Compound & Space group & System & Theory & Remark & Magnetic moment [μB/atom] \\
\hline
Ga$_2$Co$_4$Mn$_2$C(101) slab & I4/mmm, tetragonal & 12.6 Å slab & HSE06 & doubtful: the cells may be in different spin or electronic states, so their differences needn't come from the stated change & 1.33 \\
PtUGe(100) slab & Imm2, orthorhombic & 4.3 Å slab & PBEsol & - & 0.75 \\
Co2C & Pnnm & (110) surface, 6.1 Å film & PBEsol & - & 0.34 \\
Os$_2$PuSi$_2$(100) slab & I4/mmm, tetragonal & 4.1 Å slab & TM & doubtful & 0.77 \\
TlMoOI$_4$ & C2, monoclinic & - & TASK & not the ground state & 0.14 \\
AlFe$_2$Zr & Immm, orthorhombic & - & r2SCAN & doubtful: the cells may be in different spin or electronic states, so their differences needn't come from the stated change & 1.13 \\
RuPd5Pt3 & Imm2 & - & r2SCAN & doubtful & 0.00 \\
CoFeBa$_6$C$_8$ & P-1, triclinic & - & HSE12 & - & 0.08 \\
VRb$_2$F$_2$Cl$_4$(110) slab & C2/m, monoclinic & 5.6 Å slab & HSEsol & - & 0.11 \\
Gd$_2$CCl & R-3m, rhombohedral & - & BEEF-vdW & - & 3.55 \\
Pd$_3$Co$_3$Fe$_2$(11-20) slab & P3m1, trigonal & 4.0 Å slab & HSE06 & - & 1.72 \\
NiFe$_2$Mn & P3m1, trigonal & - & HSE12s & - & 2.83 \\
MnLa$_2$MgO$_6$(11-20) slab & R-3, rhombohedral & 8.2 Å slab & HISS & - & 0.30 \\
AlNiRh$_2$(110) slab & Fm-3m, cubic & 6.2 Å slab & r2SCAN & - & 0.52 \\
PdCrAs & Pnma, orthorhombic & - & r2SCAN & - & 1.05 \\
plutonium oxybromide(100) slab & P4/nmm, tetragonal & 8.1 Å slab & PBEsol & - & 1.67 \\
VPt2S3Se3 & Cm & sheet, 2 layers & LDA & doubtful: the smearing may have much effect on the result & 0.10 \\
NiTi$_2$(001) slab & I4/mmm, tetragonal & 14.4 Å slab & r2SCAN+rVV10 & - & 0.54 \\
PbCl2-type europium dichloride & - & - & HSE06 & - & 2.33 \\
CrRh2 & I41/amd & (001) surface, 22.6 Å film & r2SCAN & doubtful & 0.65 \\
PuSi & Pnma & (001) surface, 8.4 Å film & r2SCAN & - & 2.98 \\
Zn$_4$FeSc$_5$(110) slab & P4/mmm, tetragonal & 6.8 Å slab & HSE06 & - & 0.05 \\
V$_2$TaGe$_6$(001) slab & C222, orthorhombic & 13.2 Å slab & HSE06 & - & 0.34 \\
ZnNi$_4$(10-11) slab & R-3m, rhombohedral & 8.6 Å slab & r2SCAN & - & 0.50 \\
molybdenum dioxide(111) slab & Fm-3m, cubic & 8.5 Å slab & PBEsol & doubtful: two programs disagree under PBEsol & 0.67 \\
Sr2MnTeO6 & I4/m & (100) surface, 5.6 Å film & r2SCAN+rVV10 & not the ground state & 0.30 \\
Co2PdNi & P-6m2 & (11-20) surface, 5.1 Å film & HSE06 & - & 1.28 \\
CmPd$_3$ & Pm-3m, cubic & - & r2SCAN+SOC & not the ground state & 1.74 \\
Heusler GaFe$_2$Ti(110) slab & - & 8.1 Å slab & LDA & - & 0.34 \\
Co$_2$Ir & C2/m, monoclinic & - & TM & - & 1.33 \\
manganese disulfide & P-3m1, trigonal & ultrathin sheet, layer count 1 & LDA & - & 0.80 \\
AlB2-type CrB2 & P6/mmm & (11-20) surface, 4.4 Å film & LDA & - & 0.07 \\